Calculated properties

- reaction CHC(O)O* + O* → CC(O)O* + OH* on the Rh(100) surface: optB88-vdW//rev-vdW-DF2 (remark: the same calculation in rev-vdW-DF2 missed its lab check) E_a relative to separately adsorbed reactants 0.87 eV
- aluminum nitride, point defect Ta_Al, spin magnetic moments of 1 and 2 μB in charge states +1 and 0, respectively: HSE06 + one-dimensional multiphonon theory (remark: from an extrapolated curve; other routes probably dominate; depends on where the coupling is taken; such values missed their lab check badly, and real capture can be far faster) electron capture cross-section σ_n at 300 K via direct multiphonon emission, defect charge q = +1 before capture 6.6e-18 cm², electron capture cross-section σ_n at 150 K via direct multiphonon emission, defect charge q = +1 before capture 6.7e-18 cm², electron capture cross-section σ_n at 450 K via direct multiphonon emission, defect charge q = +1 before capture 8.8e-18 cm², direct multiphonon rate coefficient for electron capture at T = 300 K into the defect with initial charge q = +1 1.4e-10 cm³/s, thermal activation energy of σ_n near 300 K, electron capture at q = +1 0.01 eV
- hydrogenated amorphous silicon carbonitride (a-SiCN:H, 21 at.% H, Si₄₆N₃₂C₂₆H₂₈ cell), reaction Si-C + H2 → Si-H + H-C of one molecule with one Si-C bond, at one 2.03 Å bond picked for a low transition state, with the attacked Si bonded to 2 N and 2 C, and the leaving C to 4 Si at angles of 112°, 121° and 131° to the bond, in the product: r2SCAN+rVV10 (remark: the glass is a bond-switching model) d(Si–C) between the attacked and leaving atoms 3.06 Å, distance of the molecule's attacking hydrogen atom from the attacked silicon atom 1.48 Å, H(attacking)–H(transferred) distance 1.62 Å, C···H distance (leaving atom to transferred atom) 1.07 Å
- monoclinic ZrO2 (P21/c), Pt on Zr's site, net spin 1 μB at charge -3 and 0 μB at charge -4, in a metastable form at charge -3: r²SCAN (remark: it has rearranged away from the named sites; one charge is never the lowest (negative U); the host also self-traps holes; such values missed their lab check) 0 K emission peak width (FWHM) for capture of a VBM hole by the -4 charge state 0.41 eV
- amorphous In-Ga oxide (In:Ga = 2:1), Ga atom (bonded to 4 O; 3.05 Å from the defect) at an O vacancy with one H 4.4 Å away (charge +1; as H on metal; the missing O was bonded to 1 In and 2 Ga; the metals nearest to the vacant site are Ga at 2.1 Å, Ga at 2.5 Å, In at 2.7 Å, In at 3.1 Å and Ga at 3.2 Å): r²SCAN (remark: not checked against measurements; a learned potential made the glass; without the cell's charged background, about 0.2 eV higher per unit of positive charge; with the core hole its sign may differ) initial-state Ga 1s core-level binding energy shift relative to the Ga average in the defect-free film -0.06 eV, ΔE_B(Ga 1s, initial state) with respect to the same site in the defect-free cell 0.04 eV
- Re_4 cluster supported on a MoS₂ monolayer, most favorable adsorption geometry found, cluster unreacted with the surface: rev-vdW-DF2 (remark: the same calculation in r2SCAN+rVV10 missed its lab check; the intact adatom is only metastable; rests on an intact structure that is metastable against reacting with the surface) −E_form per atom of the adsorbed cluster, relative to isolated adatoms (positive = stable) 2.84 eV, detachment energy of one atom to an isolated adatom 4.39 eV
- amorphous InZnO_x (In/Zn = 5/1), Zn atom (bonded to 3 O; to 4 O without the defect; 2.51 Å from the defect) at interstitial H (charge -1; as a hydroxyl; nearest metals Zn at 2.4 Å, Zn at 2.4 Å, Zn at 2.5 Å, In at 2.5 Å and In at 3.1 Å): r²SCAN (remark: such values missed their lab check; a learned potential made the glass; metals trap two of the electrons, and in HSE06 such forms are almost never as stable as charge +1; includes a lasting rearrangement of the glass; the sign means little, as η is near 1) zinc-67 quadrupolar coupling C_Q 14.9 MHz, EFG tensor asymmetry 0.90
- silicon, V_Si–Bi_Si complex, charge -1, spin 1, about C3v symmetry, nucleus: Si with 4 Si at 2.36 to 2.37 Å, 3.92 Å from the atom with the most spin, mean of 6 alike: HSE (remark: the isotropic part lacks core polarization) isotropic hyperfine constant a(²⁹Si) -9.95 MHz, anisotropic part b of the silicon-29 hyperfine interaction (where A∥ = a + 2b) -1.97 MHz
- bare (111)-oriented gold surface, ordered monolayer of the amine C8H19N (R-NH2 → RNH2*, R = octyl), 3.92 molecules/nm², 2 per cell: BEEF-vdW on rev-vdW-DF2 geometries (remark: this kind of calculation missed its lab check; such changes were mostly too negative; without the herringbone reconstruction; not every molecule is bonded to the surface) coating-induced work function change -1.62 eV
- MgZn₃Se₄ (No. 215), point defect Ge_Zn, chemically ordered alloy: DD-RSH-CAM (remark: a charge may not be stable) free-to-bound emission linewidth at 300 K (electron capture in charge state +2) 0.46 eV
- Ge4Se3S (P-1), Cr on Ge's site, an ordered alloy, on the 2i site with 1 S + 2 Se neighbours at a mean 2.53 Å, with the pure elements as reservoirs: HSE (remark: a hybrid suits this metal reservoir poorly; not checked against measurements) defect formation energy E^f for a mid-gap Fermi level -0.80 eV, energetically most favorable charge state, Fermi level halfway between VBM and CBM 0.00 e, defect formation energy at the valence band maximum (q = 0) -0.80 eV, defect formation energy at the valence band maximum (q = -1) 0.54 eV
- 4H-silicon carbide, point defect S_Si, 4H polytype, charge 0, Cs symmetry, local vibrational mode: the 3rd highest of 4 found about its light atoms, mostly of atoms other than the defect's S, in a phonon gap: r²SCAN maximum kinetic energy distribution (KED) fraction among the 3 carbon atoms 1.81 Å from the defect's sulfur 0.53, proportion of the vibrational mode's kinetic energy localised on the sulfur of the defect 0.08, squared amplitude of the normalized mass-weighted eigenvector on a C atom close to the defect 0.07, fraction of the mode's kinetic energy on a C atom 1.81 Å from the defect's S atom (2nd largest fraction among 3 such atoms) 0.04, kinetic energy fraction of the mode localised on the 3rd largest contributor of the 3 C neighbours at 1.81 Å from the defect S 0.02